Relaxed structures from a DFT study of Co(CH2CHCH2)(CO)3 adsorbed on Si-terminated CoSi2(111) precovered with 5.4 CH3 per nm²

They can include metastable forms and reference structures, such as a clean host or a free molecule. Learned potentials proposed many of the starting structures, and made any amorphous part.

A slab (C14Co49H29O3Si96), relaxed in rev-vdW-DF2 with the first 72 atoms held:
191
Lattice="13.1029 0 0 -6.5515 11.3475 0 0 0 30" pbc="T T F"
Si 4.368 0 6
Si 10.919 0 6
Si 1.092 1.891 6
Si 7.643 1.891 6
Si -2.184 3.783 6
Si 4.368 3.783 6
Si 1.092 5.674 6
Si 7.643 5.674 6
Si -2.184 7.565 6
Si 4.368 7.565 6
Si -5.46 9.456 6
Si 1.092 9.456 6
Co 2.184 0 6.772
Co 8.735 0 6.772
Co -1.092 1.891 6.772
Co 5.46 1.891 6.772
Co 2.184 3.783 6.772
Co 8.735 3.783 6.772
Co -1.092 5.674 6.772
Co 5.459 5.674 6.772
Co -4.368 7.565 6.772
Co 2.184 7.565 6.772
Co -1.092 9.456 6.772
Co 5.459 9.456 6.772
Si 0 0 7.544
Si 6.551 0 7.544
Si 3.276 1.891 7.544
Si 9.827 1.891 7.544
Si 0 3.783 7.544
Si 6.551 3.783 7.544
Si -3.276 5.674 7.544
Si 3.276 5.674 7.544
Si 0 7.565 7.544
Si 6.551 7.565 7.544
Si -3.276 9.456 7.544
Si 3.276 9.456 7.544
Si 2.184 0 9.088
Si 8.735 0 9.088
Si -1.092 1.891 9.088
Si 5.46 1.891 9.088
Si 2.184 3.783 9.088
Si 8.735 3.783 9.088
Si -1.092 5.674 9.088
Si 5.459 5.674 9.088
Si -4.368 7.565 9.088
Si 2.184 7.565 9.088
Si -1.092 9.456 9.088
Si 5.459 9.456 9.088
Co 0 0 9.861
Co 6.551 0 9.861
Co 3.276 1.891 9.861
Co 9.827 1.891 9.861
Co 0 3.783 9.861
Co 6.551 3.783 9.861
Co -3.276 5.674 9.861
Co 3.276 5.674 9.861
Co 0 7.565 9.861
Co 6.551 7.565 9.861
Co -3.276 9.456 9.861
Co 3.276 9.456 9.861
Si 4.368 0 10.633
Si 10.919 0 10.633
Si 1.092 1.891 10.633
Si 7.643 1.891 10.633
Si -2.184 3.783 10.633
Si 4.368 3.783 10.633
Si 1.092 5.674 10.633
Si 7.643 5.674 10.633
Si -2.184 7.565 10.633
Si 4.368 7.565 10.633
Si -5.46 9.456 10.633
Si 1.092 9.456 10.633
Si 3.246 1.885 12.135
Si -0.019 3.791 12.136
Si 3.245 5.656 12.137
Si 9.8 5.683 12.139
Si -0.023 7.582 12.141
Si 6.527 7.55 12.139
Si -3.303 9.463 12.135
Si -6.541 11.345 12.126
Si 9.801 1.885 12.153
Si 6.528 3.753 12.153
Si 3.242 9.441 12.155
Si -0.023 11.34 12.153
Co 4.36 11.336 12.893
Co 4.319 0.006 13.03
Co 1.048 1.897 13.006
Co 7.63 1.854 13.033
Co 4.325 3.76 13.026
Co 10.876 3.79 12.987
Co 1.048 5.685 13.023
Co 7.604 5.654 13.015
Co 4.323 7.542 13.014
Co -2.227 7.582 13.019
Co 7.601 9.447 13.002
Co 1.065 9.475 13.056
Si 2.145 0 13.545
Si 11.982 1.888 13.507
Si 2.15 3.784 13.543
Si -1.121 5.688 13.528
Si 5.436 5.653 13.541
Si 8.707 7.566 13.534
Si 5.435 9.45 13.511
Si 5.447 1.881 13.581
Si 8.723 3.776 13.559
Si 2.16 7.558 13.559
Si -1.12 9.464 13.559
Si 2.255 11.332 13.645
Si 5.044 11.339 15.183
Si 1.803 1.893 15.314
Si 8.396 1.866 15.252
Si -1.421 3.824 15.262
Si 5.106 3.767 15.287
Si 1.867 5.662 15.324
Si 8.444 5.697 15.279
Si 5.163 7.517 15.267
Si -1.421 7.568 15.323
Si 1.845 9.417 15.29
Si -4.729 9.455 15.312
Si -1.484 11.341 15.296
Co 2.914 0.008 15.638
Co -0.381 1.888 15.621
Co 2.954 3.764 15.624
Co 6.275 5.64 15.643
Co -0.297 5.692 15.605
Co -3.582 7.585 15.615
Co 6.191 9.461 15.625
Co 6.229 1.876 15.742
Co 9.506 3.763 15.696
Co 3 7.555 15.658
Co -0.319 9.47 15.668
Co 2.906 11.328 15.949
Si 10.588 1.892 16.503
Si 7.31 3.774 16.484
Si 4.054 9.432 16.51
Si 0.699 11.336 16.519
Si 0.718 0.005 16.612
Si 0.762 3.786 16.623
Si -2.484 5.686 16.628
Si 4.068 5.652 16.634
Si 0.781 7.563 16.637
Si 7.333 7.567 16.618
Si -2.522 9.467 16.648
Si 4.013 1.889 16.656
C 0.521 0.004 18.498
C 0.682 3.777 18.52
C -2.566 5.575 18.519
C 4.073 5.659 18.532
C 7.238 7.561 18.514
C 0.827 7.685 18.529
C 4.067 1.841 18.552
C -2.52 9.501 18.552
H 12.548 0.019 18.737
H -2.143 4.615 18.85
H 6.255 7.93 18.843
H 1.311 8.634 18.807
H 4.649 0.964 18.868
H 4.552 2.748 18.942
H -0.225 3.259 18.861
H 1.555 3.261 18.942
H 0.663 4.805 18.907
H 4.884 5.02 18.911
H 3.116 5.282 18.922
H 9.489 5.623 18.853
H 7.377 6.542 18.902
H 4.229 6.681 18.907
H 8.016 8.212 18.941
H -1.608 9.996 18.917
H -3.391 10.057 18.928
H -5.591 10.448 18.946
H 0.983 0.892 18.953
H 3.06 1.756 18.987
H -2.004 6.388 19
H 1.404 6.859 18.969
H -0.187 7.677 18.954
H -2.551 8.482 18.962
H 6.998 0.402 19.136
H 2.677 10.714 19.585
O 10.986 2.076 19.963
C 7.288 0.134 20.158
O 7.088 4.08 20.188
C 9.923 1.899 20.38
C 2.003 10.921 20.42
C 7.572 3.087 20.526
H 5.601 1.119 21.115
Co 8.34 1.586 21.061
C 6.524 0.561 21.275
H 2.173 10.345 21.331
H 0.02 11.342 22.207
C 8.667 1.584 22.824
O 8.867 1.649 23.957

A slab (C14Co49H29O3Si96), relaxed in rev-vdW-DF2 with the first 72 atoms held:
191
Lattice="13.1029 0 0 -6.5515 11.3475 0 0 0 30" pbc="T T F"
Si 4.368 0 6
Si 10.919 0 6
Si 1.092 1.891 6
Si 7.643 1.891 6
Si -2.184 3.783 6
Si 4.368 3.783 6
Si 1.092 5.674 6
Si 7.643 5.674 6
Si -2.184 7.565 6
Si 4.368 7.565 6
Si -5.46 9.456 6
Si 1.092 9.456 6
Co 2.184 0 6.772
Co 8.735 0 6.772
Co -1.092 1.891 6.772
Co 5.46 1.891 6.772
Co 2.184 3.783 6.772
Co 8.735 3.783 6.772
Co -1.092 5.674 6.772
Co 5.459 5.674 6.772
Co -4.368 7.565 6.772
Co 2.184 7.565 6.772
Co -1.092 9.456 6.772
Co 5.459 9.456 6.772
Si 0 0 7.544
Si 6.551 0 7.544
Si 3.276 1.891 7.544
Si 9.827 1.891 7.544
Si 0 3.783 7.544
Si 6.551 3.783 7.544
Si -3.276 5.674 7.544
Si 3.276 5.674 7.544
Si 0 7.565 7.544
Si 6.551 7.565 7.544
Si -3.276 9.456 7.544
Si 3.276 9.456 7.544
Si 2.184 0 9.088
Si 8.735 0 9.088
Si -1.092 1.891 9.088
Si 5.46 1.891 9.088
Si 2.184 3.783 9.088
Si 8.735 3.783 9.088
Si -1.092 5.674 9.088
Si 5.459 5.674 9.088
Si -4.368 7.565 9.088
Si 2.184 7.565 9.088
Si -1.092 9.456 9.088
Si 5.459 9.456 9.088
Co 0 0 9.861
Co 6.551 0 9.861
Co 3.276 1.891 9.861
Co 9.827 1.891 9.861
Co 0 3.783 9.861
Co 6.551 3.783 9.861
Co -3.276 5.674 9.861
Co 3.276 5.674 9.861
Co 0 7.565 9.861
Co 6.551 7.565 9.861
Co -3.276 9.456 9.861
Co 3.276 9.456 9.861
Si 4.368 0 10.633
Si 10.919 0 10.633
Si 1.092 1.891 10.633
Si 7.643 1.891 10.633
Si -2.184 3.783 10.633
Si 4.368 3.783 10.633
Si 1.092 5.674 10.633
Si 7.643 5.674 10.633
Si -2.184 7.565 10.633
Si 4.368 7.565 10.633
Si -5.46 9.456 10.633
Si 1.092 9.456 10.633
Si 0.003 0.009 12.133
Si 6.571 0.001 12.138
Si 3.263 1.872 12.135
Si 9.835 1.9 12.136
Si -0.008 3.8 12.139
Si 9.809 5.693 12.141
Si 0.004 7.575 12.136
Si 6.551 7.566 12.148
Si -3.27 9.464 12.133
Si 3.301 9.45 12.141
Si 6.56 3.802 12.154
Si 3.286 5.692 12.154
Co 4.362 3.777 12.893
Co 4.39 0.016 12.993
Co 10.941 0.019 13.021
Co 1.094 1.919 12.992
Co 7.662 1.915 13.014
Co -2.189 3.818 13.02
Co 1.104 5.7 13.018
Co -2.179 7.594 13.021
Co -5.443 9.486 13.003
Co 1.126 9.468 13.021
Co 7.618 5.698 13.064
Co 4.401 7.555 13.065
Si 2.191 0.014 13.537
Si 8.754 0.003 13.537
Si -1.097 1.912 13.533
Si 5.462 1.903 13.525
Si 2.19 3.789 13.534
Si -1.097 5.691 13.538
Si -1.071 9.463 13.531
Si 8.736 3.795 13.56
Si -4.366 7.584 13.556
Si 2.194 7.571 13.562
Si 5.474 9.467 13.557
Si 5.414 5.596 13.677
Si 4.046 3.23 15.156
Si 7.276 1.161 15.265
Si 0.685 1.265 15.263
Si 10.509 3.078 15.319
Si 0.646 4.991 15.271
Si 7.282 5.008 15.297
Si -2.578 6.884 15.317
Si 3.972 6.917 15.3
Si 0.686 8.749 15.32
Si 7.295 8.854 15.274
Si -2.527 10.679 15.26
Si 3.975 10.666 15.319
Co 11.612 1.191 15.613
Co -1.532 4.958 15.609
Co -1.501 8.76 15.608
Co 1.785 10.608 15.61
Co 5.069 1.257 15.668
Co 1.833 3.131 15.688
Co 8.309 3.063 15.654
Co 1.775 6.836 15.656
Co 8.328 6.904 15.668
Co 5.09 8.773 15.67
Co -4.727 10.729 15.658
Co 5.101 5.051 15.993
Si 2.916 1.262 16.429
Si 6.178 3.107 16.514
Si 2.882 5.016 16.541
Si 6.207 6.968 16.537
Si 9.421 1.167 16.634
Si -0.405 3.096 16.625
Si 9.42 4.981 16.643
Si -0.427 6.853 16.632
Si -3.661 8.793 16.64
Si 2.879 8.757 16.646
Si -0.397 10.654 16.621
Si 6.17 10.682 16.641
C 9.399 1.21 18.534
C -0.256 3.154 18.516
C 9.259 5.007 18.533
C -0.386 6.866 18.528
C 2.978 8.62 18.535
C -3.697 8.855 18.539
C 6.241 10.682 18.54
C -0.427 10.814 18.511
H 4.03 3.257 18.683
H 6.513 0.455 18.797
H 0.406 3.986 18.802
H 8.189 4.999 18.792
H 3.465 7.665 18.786
H 9.47 0.192 18.943
H 8.464 1.664 18.893
H 10.244 1.8 18.919
H 0.184 2.217 18.888
H 0.474 6.292 18.897
H -1.303 6.417 18.936
H -0.304 7.893 18.909
H -4.66 8.475 18.912
H 6.4 9.66 18.913
H -3.575 9.893 18.885
H -1.459 10.734 18.883
H -6.028 11.312 18.887
H -1.232 3.308 19
H 9.742 4.132 18.992
H -3.403 5.921 18.956
H -2.888 8.246 18.966
H 1.98 8.635 18.997
H 3.583 9.434 18.961
H 0.191 10.044 18.995
H 5.306 11.072 18.967
H 6.424 3.374 19.448
C 4.31 2.946 19.694
O 6.052 6.641 19.957
C 5.651 3.032 20.142
C 5.383 5.781 20.344
H 2.276 2.732 20.42
C 3.335 2.674 20.68
H 6 2.39 20.953
Co 4.391 4.478 20.994
C 2.877 5.375 21.012
O 1.877 5.951 21.053
H 3.576 2.03 21.528
C 4.868 4.251 22.714
O 5.174 4.166 23.822

A slab (C14Co49H29O3Si96), relaxed in rev-vdW-DF2 with the first 72 atoms held:
191
Lattice="13.1029 0 0 -6.5515 11.3475 0 0 0 30" pbc="T T F"
Si 4.368 0 6
Si 10.919 0 6
Si 1.092 1.891 6
Si 7.643 1.891 6
Si -2.184 3.783 6
Si 4.368 3.783 6
Si 1.092 5.674 6
Si 7.643 5.674 6
Si -2.184 7.565 6
Si 4.368 7.565 6
Si -5.46 9.456 6
Si 1.092 9.456 6
Co 2.184 0 6.772
Co 8.735 0 6.772
Co -1.092 1.891 6.772
Co 5.46 1.891 6.772
Co 2.184 3.783 6.772
Co 8.735 3.783 6.772
Co -1.092 5.674 6.772
Co 5.459 5.674 6.772
Co -4.368 7.565 6.772
Co 2.184 7.565 6.772
Co -1.092 9.456 6.772
Co 5.459 9.456 6.772
Si 0 0 7.544
Si 6.551 0 7.544
Si 3.276 1.891 7.544
Si 9.827 1.891 7.544
Si 0 3.783 7.544
Si 6.551 3.783 7.544
Si -3.276 5.674 7.544
Si 3.276 5.674 7.544
Si 0 7.565 7.544
Si 6.551 7.565 7.544
Si -3.276 9.456 7.544
Si 3.276 9.456 7.544
Si 2.184 0 9.088
Si 8.735 0 9.088
Si -1.092 1.891 9.088
Si 5.46 1.891 9.088
Si 2.184 3.783 9.088
Si 8.735 3.783 9.088
Si -1.092 5.674 9.088
Si 5.459 5.674 9.088
Si -4.368 7.565 9.088
Si 2.184 7.565 9.088
Si -1.092 9.456 9.088
Si 5.459 9.456 9.088
Co 0 0 9.861
Co 6.551 0 9.861
Co 3.276 1.891 9.861
Co 9.827 1.891 9.861
Co 0 3.783 9.861
Co 6.551 3.783 9.861
Co -3.276 5.674 9.861
Co 3.276 5.674 9.861
Co 0 7.565 9.861
Co 6.551 7.565 9.861
Co -3.276 9.456 9.861
Co 3.276 9.456 9.861
Si 4.368 0 10.633
Si 10.919 0 10.633
Si 1.092 1.891 10.633
Si 7.643 1.891 10.633
Si -2.184 3.783 10.633
Si 4.368 3.783 10.633
Si 1.092 5.674 10.633
Si 7.643 5.674 10.633
Si -2.184 7.565 10.633
Si 4.368 7.565 10.633
Si -5.46 9.456 10.633
Si 1.092 9.456 10.633
Si 0.003 0.009 12.133
Si 6.572 0.001 12.138
Si 3.264 1.872 12.135
Si 9.836 1.9 12.136
Si -0.008 3.8 12.139
Si 9.81 5.693 12.141
Si 0.005 7.575 12.136
Si 6.552 7.566 12.148
Si -3.269 9.464 12.133
Si 3.302 9.45 12.141
Si 6.561 3.802 12.154
Si 3.287 5.692 12.154
Co 4.362 3.777 12.893
Co 4.391 0.016 12.993
Co 10.942 0.019 13.021
Co 1.094 1.919 12.992
Co 7.662 1.915 13.014
Co -2.189 3.818 13.02
Co 1.104 5.7 13.018
Co -2.178 7.593 13.021
Co -5.442 9.486 13.003
Co 1.126 9.468 13.021
Co 7.618 5.698 13.063
Co 4.402 7.555 13.065
Si 2.192 0.014 13.537
Si 8.754 0.003 13.537
Si -1.096 1.912 13.533
Si 5.462 1.903 13.525
Si 2.191 3.788 13.534
Si -1.097 5.691 13.538
Si -1.071 9.463 13.531
Si 8.736 3.795 13.559
Si -4.366 7.584 13.556
Si 2.195 7.571 13.562
Si 5.475 9.467 13.557
Si 5.415 5.596 13.677
Si 4.047 3.229 15.155
Si 7.277 1.161 15.265
Si 0.686 1.266 15.263
Si 10.51 3.079 15.319
Si 0.647 4.991 15.271
Si 7.283 5.008 15.296
Si -2.578 6.884 15.316
Si 3.972 6.917 15.3
Si 0.687 8.749 15.32
Si 7.295 8.854 15.274
Si -2.526 10.679 15.26
Si 3.976 10.666 15.319
Co 11.613 1.191 15.614
Co -1.531 4.958 15.609
Co -1.5 8.76 15.608
Co 1.785 10.608 15.61
Co 5.07 1.256 15.666
Co 1.834 3.131 15.689
Co 8.311 3.063 15.654
Co 1.776 6.836 15.656
Co 8.329 6.905 15.668
Co 5.091 8.773 15.67
Co -4.726 10.729 15.658
Co 5.102 5.051 15.993
Si 2.917 1.262 16.429
Si 6.179 3.107 16.511
Si 2.883 5.016 16.542
Si 6.207 6.968 16.536
Si 9.422 1.167 16.633
Si -0.404 3.096 16.626
Si 9.421 4.982 16.642
Si -0.426 6.853 16.632
Si -3.66 8.793 16.64
Si 2.879 8.757 16.646
Si -0.396 10.654 16.621
Si 6.17 10.683 16.641
C 9.4 1.21 18.534
C -0.253 3.155 18.517
C 9.261 5.01 18.532
C -0.385 6.867 18.527
C 2.976 8.622 18.535
C -3.696 8.857 18.538
C 6.242 10.683 18.54
C -0.426 10.814 18.51
H 4.076 3.238 18.677
H 6.515 0.455 18.797
H 0.406 3.988 18.803
H 8.191 5.011 18.792
H 3.461 7.665 18.788
H 9.475 0.192 18.942
H 8.463 1.661 18.893
H 10.243 1.802 18.919
H 0.189 2.218 18.888
H 0.479 6.299 18.898
H -1.299 6.413 18.936
H -0.309 7.896 18.908
H -4.659 8.478 18.912
H 6.4 9.661 18.914
H -3.572 9.894 18.884
H -1.458 10.735 18.882
H -6.027 11.313 18.886
H -1.229 3.306 19.002
H 9.738 4.132 18.992
H -3.394 5.921 18.955
H -2.888 8.245 18.965
H 1.978 8.64 18.996
H 3.583 9.434 18.961
H 0.191 10.043 18.995
H 5.307 11.074 18.967
H 6.468 3.399 19.438
C 4.363 2.931 19.686
O 6.045 6.656 19.956
C 5.702 3.042 20.133
C 5.389 5.785 20.341
H 2.334 2.679 20.414
C 3.393 2.64 20.673
H 6.065 2.408 20.944
Co 4.417 4.465 20.986
C 2.885 5.332 20.996
O 1.874 5.889 21.031
H 3.648 2.001 21.52
C 4.893 4.247 22.708
O 5.197 4.169 23.817

A slab (C14Co49H29O3Si96), relaxed in rev-vdW-DF2 with the first 72 atoms held:
191
Lattice="13.1029 0 0 -6.5515 11.3475 0 0 0 30" pbc="T T F"
Si 4.368 0 6
Si 10.919 0 6
Si 1.092 1.891 6
Si 7.643 1.891 6
Si -2.184 3.783 6
Si 4.368 3.783 6
Si 1.092 5.674 6
Si 7.643 5.674 6
Si -2.184 7.565 6
Si 4.368 7.565 6
Si -5.46 9.456 6
Si 1.092 9.456 6
Co 2.184 0 6.772
Co 8.735 0 6.772
Co -1.092 1.891 6.772
Co 5.46 1.891 6.772
Co 2.184 3.783 6.772
Co 8.735 3.783 6.772
Co -1.092 5.674 6.772
Co 5.459 5.674 6.772
Co -4.368 7.565 6.772
Co 2.184 7.565 6.772
Co -1.092 9.456 6.772
Co 5.459 9.456 6.772
Si 0 0 7.544
Si 6.551 0 7.544
Si 3.276 1.891 7.544
Si 9.827 1.891 7.544
Si 0 3.783 7.544
Si 6.551 3.783 7.544
Si -3.276 5.674 7.544
Si 3.276 5.674 7.544
Si 0 7.565 7.544
Si 6.551 7.565 7.544
Si -3.276 9.456 7.544
Si 3.276 9.456 7.544
Si 2.184 0 9.088
Si 8.735 0 9.088
Si -1.092 1.891 9.088
Si 5.46 1.891 9.088
Si 2.184 3.783 9.088
Si 8.735 3.783 9.088
Si -1.092 5.674 9.088
Si 5.459 5.674 9.088
Si -4.368 7.565 9.088
Si 2.184 7.565 9.088
Si -1.092 9.456 9.088
Si 5.459 9.456 9.088
Co 0 0 9.861
Co 6.551 0 9.861
Co 3.276 1.891 9.861
Co 9.827 1.891 9.861
Co 0 3.783 9.861
Co 6.551 3.783 9.861
Co -3.276 5.674 9.861
Co 3.276 5.674 9.861
Co 0 7.565 9.861
Co 6.551 7.565 9.861
Co -3.276 9.456 9.861
Co 3.276 9.456 9.861
Si 4.368 0 10.633
Si 10.919 0 10.633
Si 1.092 1.891 10.633
Si 7.643 1.891 10.633
Si -2.184 3.783 10.633
Si 4.368 3.783 10.633
Si 1.092 5.674 10.633
Si 7.643 5.674 10.633
Si -2.184 7.565 10.633
Si 4.368 7.565 10.633
Si -5.46 9.456 10.633
Si 1.092 9.456 10.633
Si 13.077 0.007 12.135
Si 9.835 1.889 12.126
Si -0.03 3.776 12.135
Si 9.809 5.684 12.135
Si -0.032 7.546 12.137
Si 6.525 7.575 12.138
Si 3.252 9.442 12.138
Si -3.3 9.472 12.141
Si 3.252 1.883 12.153
Si 6.526 3.778 12.152
Si 3.251 5.645 12.152
Si -0.033 11.332 12.155
Co 7.633 1.88 12.9
Co 1.044 1.896 13.032
Co 4.352 3.748 13.03
Co 10.875 3.788 13.006
Co 1.049 5.65 13.026
Co 7.602 5.683 12.987
Co 4.328 7.547 13.014
Co -2.226 7.575 13.025
Co 1.047 9.433 13.013
Co 7.602 9.473 13.021
Co 4.326 11.34 13.001
Co 4.339 0.016 13.052
Si 11.973 1.892 13.543
Si 8.707 3.781 13.505
Si -1.125 5.675 13.546
Si 2.16 7.543 13.538
Si 8.708 7.581 13.531
Si 5.432 9.458 13.531
Si 2.161 11.34 13.511
Si 2.157 0.008 13.563
Si 5.521 1.875 13.635
Si 2.171 3.772 13.58
Si 5.447 5.668 13.554
Si -1.116 9.449 13.559
Si 8.335 1.882 15.185
Si 5.124 3.755 15.246
Si 1.8 1.888 15.299
Si -1.465 3.783 15.315
Si 1.83 5.657 15.285
Si 8.413 5.718 15.258
Si -1.405 7.552 15.328
Si 5.171 7.591 15.274
Si 1.89 9.406 15.263
Si -4.692 9.462 15.325
Si -1.431 11.309 15.286
Si 5.105 11.346 15.31
Co 9.473 0.001 15.624
Co -0.355 1.9 15.633
Co 9.454 3.78 15.616
Co -0.32 5.655 15.629
Co 3.002 7.531 15.638
Co -3.568 7.585 15.61
Co 6.249 9.475 15.61
Co 2.961 0.018 15.676
Co 2.961 3.769 15.737
Co 6.235 5.656 15.688
Co -0.273 9.446 15.658
Co 6.189 1.871 15.925
Si 3.982 1.885 16.547
Si 7.318 3.787 16.483
Si 4.04 5.667 16.463
Si 0.783 11.321 16.496
Si 0.753 0.012 16.646
Si 10.553 1.895 16.609
Si -2.511 5.675 16.624
Si 0.799 7.543 16.634
Si 7.345 7.578 16.625
Si -2.489 9.457 16.642
Si 4.062 9.455 16.616
Si 0.747 3.777 16.664
C 0.736 0.047 18.543
C 10.353 1.89 18.495
C -2.605 5.643 18.524
C 7.265 7.467 18.517
C 0.812 7.551 18.533
C 3.97 9.436 18.512
C -2.432 9.6 18.534
C 0.81 3.731 18.559
H 9.277 1.922 18.732
H 9.583 5.124 18.848
H 7.725 6.525 18.849
H 2.992 9.811 18.846
H -1.93 10.547 18.79
H -0.164 0.558 18.913
H 1.616 0.589 18.916
H 10.774 0.978 18.941
H 6.304 1.897 18.924
H 1.47 2.911 18.878
H -1.74 5.112 18.946
H -2.621 6.665 18.929
H 1.627 6.912 18.907
H -0.141 7.172 18.929
H 6.217 7.475 18.853
H 4.099 8.411 18.89
H 0.968 8.573 18.907
H 4.755 10.073 18.945
H 10.832 2.767 18.954
H -0.185 3.56 18.995
H 1.216 4.675 18.95
H 7.799 8.3 18.998
H -1.865 8.772 18.983
H -3.443 9.618 18.967
H -5.796 10.377 18.959
H 7.13 4.21 19.427
O 4.046 5.366 19.754
C 6.636 2.161 19.932
C 7.086 3.469 20.23
C 4.499 4.418 20.24
H 5.951 0.33 20.879
C 6.424 1.302 21.036
C 3.757 2.015 21.038
Co 5.202 3.022 21.047
O 2.817 1.343 21.065
H 7.763 3.643 21.068
H 7.064 1.372 21.917
C 5.49 3.528 22.75
O 5.617 3.869 23.842

A slab (C14Co49H29O3Si96), relaxed in rev-vdW-DF2 with the first 72 atoms held:
191
Lattice="13.1029 0 0 -6.5515 11.3475 0 0 0 30" pbc="T T F"
Si 4.368 0 6
Si 10.919 0 6
Si 1.092 1.891 6
Si 7.643 1.891 6
Si -2.184 3.783 6
Si 4.368 3.783 6
Si 1.092 5.674 6
Si 7.643 5.674 6
Si -2.184 7.565 6
Si 4.368 7.565 6
Si -5.46 9.456 6
Si 1.092 9.456 6
Co 2.184 0 6.772
Co 8.735 0 6.772
Co -1.092 1.891 6.772
Co 5.46 1.891 6.772
Co 2.184 3.783 6.772
Co 8.735 3.783 6.772
Co -1.092 5.674 6.772
Co 5.459 5.674 6.772
Co -4.368 7.565 6.772
Co 2.184 7.565 6.772
Co -1.092 9.456 6.772
Co 5.459 9.456 6.772
Si 0 0 7.544
Si 6.551 0 7.544
Si 3.276 1.891 7.544
Si 9.827 1.891 7.544
Si 0 3.783 7.544
Si 6.551 3.783 7.544
Si -3.276 5.674 7.544
Si 3.276 5.674 7.544
Si 0 7.565 7.544
Si 6.551 7.565 7.544
Si -3.276 9.456 7.544
Si 3.276 9.456 7.544
Si 2.184 0 9.088
Si 8.735 0 9.088
Si -1.092 1.891 9.088
Si 5.46 1.891 9.088
Si 2.184 3.783 9.088
Si 8.735 3.783 9.088
Si -1.092 5.674 9.088
Si 5.459 5.674 9.088
Si -4.368 7.565 9.088
Si 2.184 7.565 9.088
Si -1.092 9.456 9.088
Si 5.459 9.456 9.088
Co 0 0 9.861
Co 6.551 0 9.861
Co 3.276 1.891 9.861
Co 9.827 1.891 9.861
Co 0 3.783 9.861
Co 6.551 3.783 9.861
Co -3.276 5.674 9.861
Co 3.276 5.674 9.861
Co 0 7.565 9.861
Co 6.551 7.565 9.861
Co -3.276 9.456 9.861
Co 3.276 9.456 9.861
Si 4.368 0 10.633
Si 10.919 0 10.633
Si 1.092 1.891 10.633
Si 7.643 1.891 10.633
Si -2.184 3.783 10.633
Si 4.368 3.783 10.633
Si 1.092 5.674 10.633
Si 7.643 5.674 10.633
Si -2.184 7.565 10.633
Si 4.368 7.565 10.633
Si -5.46 9.456 10.633
Si 1.092 9.456 10.633
Si 3.276 1.896 12.139
Si 9.824 1.88 12.141
Si -0.004 3.798 12.131
Si -3.261 5.689 12.132
Si 3.29 5.671 12.131
Si -0.019 7.547 12.124
Si 6.569 7.576 12.13
Si -3.278 9.47 12.14
Si 3.282 9.473 12.144
Si 6.564 0.009 12.152
Si 13.055 0.015 12.15
Si 6.589 3.743 12.155
Co 1.083 9.446 12.901
Co 4.381 0.022 13.013
Co 1.077 1.917 13.004
Co -2.174 3.81 13.019
Co 4.4 3.775 13.013
Co 1.109 5.698 13.005
Co 7.677 5.683 13.001
Co -2.172 7.598 13.021
Co 4.398 7.585 13.004
Co -5.469 9.495 13.008
Co 7.698 1.828 13.148
Co 10.837 0.016 13.152
Si 2.176 0.022 13.527
Si 2.185 3.791 13.518
Si 5.488 5.666 13.502
Si -4.364 7.589 13.53
Si 2.185 7.593 13.492
Si 5.484 1.873 13.587
Si 11.998 1.9 13.558
Si 8.748 3.777 13.556
Si -1.084 5.695 13.552
Si -1.07 9.467 13.554
Si 5.45 9.48 13.558
Si 2.112 11.201 13.752
Si 3.992 6.792 15.194
Si 0.785 8.938 15.235
Si 0.662 1.197 15.312
Si 3.912 3.047 15.257
Si 10.545 3.134 15.311
Si 0.692 5.005 15.295
Si 7.272 5.003 15.252
Si -2.554 6.945 15.323
Si 7.22 8.754 15.296
Si -2.632 10.674 15.269
Si 7.32 1.119 15.414
Si 3.936 10.658 15.452
Co 11.574 1.196 15.638
Co 1.746 3.075 15.584
Co 5.055 4.903 15.586
Co -1.502 5.014 15.633
Co 1.78 6.904 15.561
Co 8.337 6.869 15.592
Co 5.015 8.706 15.604
Co -4.814 10.637 15.594
Co 5.082 1.161 15.702
Co 8.332 3.063 15.656
Co -1.44 8.832 15.684
Si 6.148 3.096 16.381
Co 1.821 10.632 16.449
Si 2.949 8.571 16.53
Si 2.833 1.182 16.614
Si -0.41 3.095 16.636
Si 2.858 4.976 16.578
Si 9.418 5.001 16.635
Si 6.128 6.828 16.596
Si -0.36 6.907 16.619
Si -3.7 8.767 16.61
Si 6.138 10.612 16.638
Si -0.476 10.656 16.735
Si 9.503 1.334 16.793
C 2.113 9.841 18.067
H 6.896 2.026 18.328
O 2.818 8.772 18.315
C 2.891 1.3 18.502
C -0.324 3.148 18.54
C 2.945 5.094 18.473
C 9.334 5.087 18.535
C 6.045 6.766 18.491
C -0.304 6.928 18.514
C -3.765 8.771 18.5
C 6.092 10.554 18.534
C 9.702 1.593 18.678
H 3.391 2.236 18.795
H 10.067 2.622 18.837
H 3.04 6.144 18.785
H 5.016 6.955 18.828
H -4.657 8.228 18.837
H 3.455 0.465 18.933
H 1.878 1.296 18.928
H 0.72 3.244 18.863
H -0.89 4 18.942
H 3.81 4.532 18.853
H 8.462 4.523 18.899
H 2.033 4.693 18.935
H 6.36 5.775 18.853
H 0.304 6.095 18.894
H 9.228 6.132 18.855
H -1.316 6.843 18.936
H 0.146 7.869 18.867
H -2.881 8.289 18.938
H -3.822 9.795 18.886
H 6.749 9.758 18.908
H 5.069 10.343 18.883
H 12.983 0.157 18.971
H 10.527 0.93 18.985
H -0.728 2.225 18.976
H 10.239 4.679 19.008
H 6.688 7.527 18.952
Co 0.935 10.878 18.987
C 7.191 1.617 19.298
C -0.72 10.51 19.462
C 8.524 1.354 19.58
H 6.476 1.765 20.109
O -1.679 10.26 20.064
C 1.618 10.177 20.421
H 8.792 1.256 20.639
O 2.076 9.676 21.356
